formula, functional, result
Ru(11-21) GB with O_i at site 1 and O_i at site 3, PET-MAD (a learned potential), segregation energy per defect -0.632 eV; boundary energy -0.284 J/m²; excess volume 0.817 Å
Mo Σ9(114) GB + S_i (site 1) + C_i (site 3) + S_Mo (tight site), "r2SCAN (CP2K, on a learned potential's structure)", specific resistance 1.648 fΩ m²
"O2 on Cu(111), with oxygen at 1/2 ML", PET-MAD (a learned potential), O2 dissociation barrier 0.22 eV; O2 dissociative adsorption energy 0.108 eV
chemisorbed oxygen on Co(0001) with +3% lattice strain, BEEF-vdW (Quantum ESPRESSO), O adsorption energy at 1/4 ML -2.73 eV; O adsorption energy from 1/4 to 1/2 ML -1.96 eV; O adsorption energy from 1/2 to 1 ML -1.15 eV; change in work function at 1/4 ML 0.54 eV
(21-30) Ru GB with C solute in interstitial void 1, "r2SCAN (our DFT code, on a learned potential's structure, coarse mesh)", segregation energy per defect -1.51 eV; boundary energy 1.11 J/m²
"Si-site In at the junction of amorphous Co0.50Si0.50 with Si (sample no. 1, layer 1, site no. 2, local environment: 3 Co, 4 Si)", "r2SCAN (our DFT code, on VASP's structure)", segregation energy from the bulk -0.734 eV; shift of the electron barrier -0.0146 eV
"carbon diffusion via Si⁰–Si²⁺–O in Si(001)/SiO2 interface model A (entry 66, d(Si–Si) = 2.33 Å, ∠Si–O–Si = 161°)", PET-MAD (a learned potential), energy change in the hop 3.16 eV; migration barrier 3.16 eV
Ru Σ7(0001) twist GB + vacancy (small-volume site), "r2SCAN (our DFT code, on a learned potential's structure)", specific resistance 0.6208 fΩ m²
"P for Si in the film (site 9, with 4 Ti, 1 Ge and 1 Si as neighbours) at a contact of amorphous Ti0.50(Si,Ge)0.50 on Si0.5Ge0.5, sample 6", r2SCAN, "volume added by the dopant -0.642 Å³; energy left once the dopant is taken out 0.00092 eV; volume change left once the dopant is taken out, in size 0.14 Å³"
"B_Si defect with 1 Ge and 3 Si in its coordination shell at site 3 in plane 5 of the Si0.5Ge0.5/a-Ti0.50(Si,Ge)0.50 junction (wide sample 3)", "a tunnelling model on r2SCAN (VASP, relaxed)", log10 of the contact resistivity in Ω cm² -9.28
"S-for-Si substitution at plane 4, site 6 (4-fold coordinated by Si) in wide sample 8 of the a-Ti0.50Si0.50-on-Si contact", "r2SCAN (VASP, relaxed)", segregation energy from the bulk -1.38 eV; shift of the electron barrier -0.430 eV; volume added by the dopant 3.77 Å³
a Σ17(223) grain boundary in Ir with C in hole 1 and H in hole 2 and P for its tight atom, PET-MAD (a learned potential), segregation energy per defect -0.725 eV; boundary energy 0.0447 J/m²; excess volume 0.739 Å
O/Os(0001) after exposure to 100 L of O2 at 300 K, PET-MAD (a learned potential), adsorption energy of the last O atoms -2.24 eV; mean O adsorption energy -2.95 eV
"O hopping along Ge(for Si³⁺)-CH2(for O)-Si⁴⁺ at a Si(001)/SiO2 interface, model A (across 1: Si-O-Si 118°) at -4.0% strain", PET-MAD (a learned potential), formation energy relative to the atom in crystalline Si 1.88 eV; migration barrier 1.13 eV
"O hopping along O-Si⁴⁺-O in amorphous SiO2, model B (around 30: Si-O-Si 128° and 138°) at +8.0% strain", HSE06, energy change in the hop -2.90 eV; migration barrier 1.32 eV
"entry hop 1 of one Si atom along Si³⁺–Si³⁺–O at the Si(001)–SiO2 boundary (model B, 2.26 Å Si–Si bond, 123° Si–O–Si bridge)", PET-MAD (a learned potential), formation energy relative to the atom in crystalline Si 4.08 eV; migration barrier 0.697 eV
"O–Si(IV)–O hopping pathway for beryllium at the interface between Si(110) and SiO2 (structure B, around site no. 8, Si–O–Si bridges of 129° and 139°)", PET-MAD (a learned potential), energy change in the hop -0.0414 eV; migration barrier 0.903 eV
substitutional B on Si site 2 (4 Ti and 4 Si neighbors) in the film of the amorphous Ti0.50Si0.50/Si contact (sample 3), r2SCAN, "volume added by the dopant -5.38 Å³; energy left once the dopant is taken out 0.00040 eV; volume change left once the dopant is taken out, in size 0.14 Å³"
Cu Σ17(530) GB (configuration 2) with interstitial O in position 1, PET-MAD (a learned potential), segregation energy per defect -0.957 eV; boundary energy 0.864 J/m²; excess volume 0.573 Å
insertion of Ga(OH) into the H3C–SiH3 bond, "CCSD(T) (PySCF, jul-cc-pV(D+d)Z)", insertion barrier 223.72 kJ/mol; reaction energy 5.56 kJ/mol; singlet-triplet gap of the attacker 343.63 kJ/mol
"sample 3 of the contact of amorphous Ti0.33(Si,Ge)0.67 on Si0.5Ge0.5 with Ge replaced by As at plane 3, site 3 (3 Ge and 1 Si neighbours)", "a tunnelling model on r2SCAN (VASP, relaxed)", log10 of the contact resistivity in Ω cm² -9.54
"boron diffusion via Si⁰-Si³⁺-O in Si(110)/SiO2 interface model E (entry 1, d(Si-Si) = 2.34 Å, ∠Si-O-Si = 115°) at a strain of -3.0% and a net charge of +1", HSE06, energy change in the hop -0.543 eV; migration barrier 1.24 eV
+2%-strained Al(1 ML)/Re(0001) surface with adsorbed oxygen, the mean of r2SCAN and BEEF-vdW, O adsorption energy at 1/4 ML -4.64 eV; O adsorption energy from 1/4 to 1/2 ML -4.32 eV; O adsorption energy from 1/2 to 1 ML -4.87 eV; upright O vibration at 1/4 ML 474 cm⁻¹; energy of swapping the top two layers under oxygen 1.2 eV/atom
O_ads on Pt(111) covered with one monolayer of Rh, the mean of r2SCAN and BEEF-vdW, O adsorption energy at 1/4 ML -2.51 eV; O adsorption energy from 1/4 to 1/2 ML -1.99 eV; O adsorption energy from 1/2 to 1 ML -1.48 eV; change in work function at 1/4 ML 0.36 eV; upright O vibration at 1/4 ML 430 cm⁻¹; energy of swapping the top two layers under oxygen 0.31 eV/atom